DFT results

r2SCAN gives dysprosium-doped wurtzite GaN (8.33% of cation sites) (σ = 0, Ga$_{44}$Dy$_{4}$N$_{48}$ SQS (one configuration), homogeneous P reversal, wurtzite → h-BN-like → inverted wurtzite) (remark: not checked against measurements) a polarisation switching barrier of 425.8 meV per formula unit, an energy of the polarization-reversed state with respect to the starting state, for a fixed dopant arrangement of 0.4 meV per formula unit and a spontaneous polarization P$_{s}$ (half the switched charge along c) of 126.9 μC/cm2.
HSE06 on r2SCAN geometries predicts that an O atom (neighbours Zn at 1.88 Å (which has 3 O), In at 2.12 Å (5 O), In at 2.19 Å (5 O); 2.44 Å from the defect) at an O vacancy (charge +2; the missing O was bonded to 1 In and 3 Zn; nearest metals In at 2.1 Å, Zn at 2.3 Å, Zn at 2.5 Å, Zn at 2.8 Å and Ga at 3.4 Å) in amorphous In-Ga-Zn-O (In:Ga:Zn = 1:1:2) (remark: such values missed their lab check; a learned potential made the glass) has a nuclear quadrupole coupling constant C_Q of ¹⁷O of 6.71 MHz and an electric field gradient asymmetry parameter of 0.39.
r2SCAN gives H_i near the interfaces of ZrO$_{2}$ with a SiO$_{2}$ interlayer on Si(001) (interface 1 (upper (001) face of Si, against SiO$_{2}$), 6.5 Å deep in Si, 2 bonded Si neighbours when charged +1, 1 when charged -1) (remark: one site in one model; a metastable level in HSE06; its depth differs with its charge; the same calculation in HSE06 missed its lab check) a Fermi energy relative to the Si VBM at which charge states +1 and 0 are equally stable of 0.60 eV.
LAK ΔSCF on r2SCAN geometries gives an In atom (with a share of the trapped electrons; neighbours O at 2.12, 2.14, 2.25 and 2.32 Å; nearest metal Zn at 2.62 Å; 3.66 Å from the defect) at interstitial H (charge -1; as a hydroxyl; nearest metals Zn at 2.4 Å, In at 2.6 Å, Zn at 2.6 Å, In at 2.7 Å and Zn at 2.9 Å) in amorphous In-Ga-Zn-O (In:Ga:Zn = 5:1:3) (remark: not checked against measurements; a learned potential made the glass; it may ionize in a larger cell; metals trap two of the electrons, and in HSE06 such forms are almost never as stable as charge +1; includes a lasting rearrangement of the glass; without the cell's charged background, about 0.2 eV higher per unit of positive charge) an In 3d binding energy relative to the average for indium in the defect-free film of -0.90 eV.
LAK on r2SCAN geometries predicts that a Zn atom (bonded to 4 O; 3.42 Å from the defect) at interstitial H (charge -1; as H on metal; nearest metals Zn at 1.6 Å, In at 2.0 Å, Ga at 2.9 Å, Ga at 3.1 Å and In at 3.3 Å) in a-InGaZnO$_{4}$ (low density, 5.24 g/cc) (remark: such values missed their lab check; a learned potential made the glass; usually not the lowest form at this charge) has a QCC C_Q for Zn-67 of 18.5 MHz.
rev-vdW-DF2 predicts that the reaction Ru(OH)* → RuO* + H* on Ru(10-15) (remark: this method missed its lab check) has an energy barrier for the surface reaction from the adsorbed initial state of 1.02 eV.
LDA predicts that Sr-doped polar orthorhombic Hf$_{0.5}$Zr$_{0.5}$O$_{2}$ (Pca2₁) with Sr on 6.25% of cation sites and charge-compensating vacancies on 3.12% of O sites (film orientation (001), biaxial strain -2%, alloy model: one Hf$_{15}$Zr$_{15}$Sr$_{2}$O$_{62}$ SQS, domain state: single, tensor axes: 1 = long axis, 3 = P direction from the fluorite reference) (remark: not checked against measurements) has an elastic tensor component C$_{11}$ of 409 GPa, an elastic tensor component C$_{22}$ of 340 GPa, an elastic tensor component C$_{33}$ of 381 GPa, an elastic tensor component C$_{23}$ of 133 GPa, an elastic tensor component C$_{13}$ of 149 GPa and an elastic tensor component C$_{12}$ of 189 GPa.
r2SCAN on r2SCAN+rVV10 geometries predicts that an O atom (in MoO2; bonded to Mo, and to Rh of the surface) of the adsorbed product of the step MoO2Cl* → MoO2* + Cl* (earlier: MoO2Cl2 dissociates at its bond to Cl) on uncovered (111) face of rhodium (coverage = 1.01/nm2) (remark: the product may have lower forms) has a net Bader charge of the oxygen atom in the ground state of -0.89 e, an O Bader charge (core-hole state, incl. hole charge) of -0.65 e and an extra electrons in the adsorbate's Bader volumes with the core hole relative to the ground state (overestimate of charge transfer) of 0.88.
HSE06+rVV10 on r2SCAN+rVV10 geometries gives lone tin adatom on suspended monolayer graphene with a subnanometre one-ring pore (six C atoms removed) whose 6 edge atoms are each capped by one fluorine atom (remark: the same calculation in r2SCAN+rVV10 missed its lab check; the highest hop lies on one face, not in the crossing) a transition-state energy relative to the isolated atom, for passage through the sheet of 0.35 eV and a transition-state energy for passing through the sheet, relative to an adatom on the pristine sheet of 0.81 eV.
r2SCAN-D4/SMD//B3LYP-D4 with no outer waters predicts that the aqueous conversion of [Mg(C4H4O6)(H2O)5] (octahedral, singlet, ligand bound by 1 carboxyl O, protonated at alcohol O ×2) to [Mg(C4H4O6)(H2O)3] (octahedral, singlet, ligand bound by 1 alcohol OH and 2 carboxyl O, protonated at alcohol O and coordinated alcohol O) (balanced by liquid water; ligand, in any protonation state: L-tartrate) (remark: not checked against measurements) has a standard Gibbs free energy change at 25 °C of 1.0 kJ mol⁻¹.
transition-state theory on r2SCAN-D4//PBE0-D3(BJ) gives the gas-phase reaction AlH2(NH2) → AlH + NH3 (remark: not checked against measurements; the program warned about an electronic state) a common logarithm of the unimolecular rate coefficient in the high-pressure limit (s⁻¹), 200 °C of -17.5, a common logarithm of the unimolecular rate coefficient in the high-pressure limit (s⁻¹), 300 °C of -12.1 and a common logarithm of the unimolecular rate coefficient in the high-pressure limit (s⁻¹), 400 °C of -8.2.
r2SCAN+rVV10 gives the reaction [C6H4N3]* + Ru(tmm)(CO)3 → [C6H4N3]Ru(tmm)(CO)2* + CO (Ru(tmm)(CO)3 = tricarbonyl(trimethylenemethane)ruthenium) at a full inhibitor layer of benzotriazole (bound by benzotriazole + OH* → C6H4N3* + H2O; 2.1 per nm²), less one molecule per cell, on amorphous SiO2 with 4.1 OH per nm² (1.45 nm² cell) (remark: an unconfirmed saddle; one patch of a glass that a learned potential made; the reference layer relaxed to a lower form; the slab has a lower form) a Ru–N distance between the reacting atoms in the transition state of 2.85 Å and a Ru–C distance between the reacting atoms in the transition state of 2.82 Å.
BEEF-vdW on rescaled rev-vdW-DF2 geometries gives one tungsten atom replacing titanium at a lattice site 1.3 Å below the terminating aluminum layer of the gamma-phase TiAl (110) surface (Miller indices refer to the four-atom cell) (remark: the same calculation in rev-vdW-DF2 missed its lab check on pure metals) an E$_{f}$(W_Ti) with respect to solid W and Ti of 0.70 eV and a solute segregation energy (zero at the corresponding site 4.2 Å deep, negative where this site is more stable) of 0.04 eV.
rev-vdW-DF2//r2SCAN+rVV10 gives the reaction O-H* + HfCp2Me2 → O-Hf(C5H5)2Me* + CH4 (HfCp2Me2 = bis(cyclopentadienyl)dimethylhafnium) on Cu$_{2}$O(100) model of the Cu native oxide, with 5.6 bridging OH sites per nm² (1.43 nm² of surface per supercell) (remark: r2SCAN+rVV10 missed its lab check on barriers) a surface reaction barrier starting from the adsorbed state of 0.48 eV and an apparent activation energy relative to the separated reactants of -0.27 eV.
DD-PBE0 on HSE06 geometries gives manganese on the gallium site in wurtzite gallium(III) nitride (charge state +2, S = 1, approximately C_3v symmetry) a N↑ − N↓ summed over all Ga atoms of 0.10 electrons, a N↑ − N↓ summed over all Mn atoms of 2.10 electrons and a N↑ − N↓ summed over all N atoms of -0.21 electrons.
ωB97M-V//ωB97X-D3(BJ) gives the gas-phase dissociation WO2(NMe2)2 → WO2(NMe2) + NMe2 (remark: not checked against measurements) a ΔE$_{diss}$(0 K) of 3.78 eV.
HSE06 predicts that interstitial Ru in zinc-blende GaSb (F-43m) (with the pure elements as reservoirs) (remark: an unsure finite-size correction; a lower state may be missing; a hybrid suits this metal reservoir poorly; not checked against measurements) has a defect formation energy at mid-gap of 2.04 eV, an equilibrium charge state for a mid-gap Fermi level of 0.00 e and a formation energy at the VBM for charge state 0 of 2.04 eV.
r2SCAN gives polar orthorhombic (Pca21) Hf0.5Zr0.5O2 with Mg on 3.12% of the cation sites and compensating vacancies on 1.56% of the O sites (stress-free, one quasi-random Zr16Hf15MgO63 cell) (remark: not checked against measurements) an a lattice parameter of 5.258 Å, a unit-cell dimension along the b axis of 5.049 Å and a lattice parameter c of 5.089 Å.
r2SCAN+rVV10 predicts that polar orthorhombic (Pca21) Hf0.5Zr0.5O2 with N on 1.56% of the anion sites and F on 1.56% of the anion sites (fully relaxed, single Hf$_{16}$Zr$_{16}$O$_{62}$NF SQS) has a mean Z* of Hf of 5.23 e, a mean Z* of Zr of 5.31 e, a mean Z* of O of -2.64 e, a mean Z* of N of -3.18 e and a mean Z* of F of -1.61 e.
RPBE on r2SCAN+rVV10 geometries gives lone molybdenum atom on a free-standing one-layer 1T-HfS$_{2}$ membrane with two S vacancies, one in each face and as near each other as possible (remark: not checked against measurements; assumes that the spin changes freely) an E$_{b}$ for penetration through the sheet, from the landing site of 1.57 eV.
r2SCAN+rVV10 gives the reaction HfCl4 → HfCl3* + Cl* at a full inhibitor layer of trichloro(propyl)silane (bound by Si(nPr)Cl3 → SiC3H7* + 3 Cl*; 1.3 per nm²), less one molecule per cell, on clean (110) facet of W (1.48 nm² of surface per supercell) (remark: not checked against measurements) an apparent activation energy relative to the separated reactants of -2.79 eV, a surface reaction barrier starting from the adsorbed state of 0.28 eV, a transition-state energy difference between the inhibited and uninhibited surfaces (inhibited − uninhibited, each at its best site) of 0.23 eV and a reaction energy with the products still adsorbed, referenced to the separated reactants of -3.09 eV.
r2SCAN predicts that interstitial H in amorphous In-Ga-Zn oxide (In:Ga:Zn = 2:1:2) (charge +1, as a hydroxyl whose O is bonded to Zn at 1.97 Å, In at 2.25 Å, with the next O 1.79 Å from H) (remark: a learned potential made the glass; this method's wavenumbers just missed their lab check) has a harmonic O-H stretching frequency of 3350 cm^-1, a length of the O–H bond of 0.983 Å and a Bader charge on H of 0.59 e.
r2SCAN ΔSCF on HSE06 geometries gives a Si atom (bonded to 3 Si at 2.33 to 2.36 Å; 0.0 Å from the defect's centre; 0.4 Å into the Si from the Si/SiO2 interface at the channel's upper face) at a Si dangling bond (backed by three Si, a centre of the Pb family) (charge -1; 0.4 Å into the Si from the Si/SiO2 interface at the channel's upper face) in a stack of HfO2/SiO2 on Si(110) (remark: atoms' shifts narrowly missed their lab check; one small model of the interface; the frozen core made Si's shifts 12% too large in test molecules) a BE(Si 2p) − mean BE(Si 2p inside defect-free Si) of -1.44 eV.
HSE06 (partly with r2SCAN force constants) + T-matrix and Boltzmann transport gives interstitial As in 3C-SiC (F-43m) (charge +1, 2 unpaired electrons, no free-carrier scattering) (remark: the same calculation in r2SCAN missed its lab check on dopants that give free carriers; the defect's scattering is probably a little low; leaves out scattering by the defect's spin or reorientation; may not be converged in the phonon mesh; rough, as a distortion around the defect is nearly unstable) a critical defect density n$_{c}$ for a 10% loss of lattice thermal conductivity (LTC) at room temperature of 9.9e+17 cm⁻³ and a critical defect density n$_{c}$ for a 50% loss of lattice thermal conductivity (LTC) at room temperature of 2.2e+19 cm⁻³.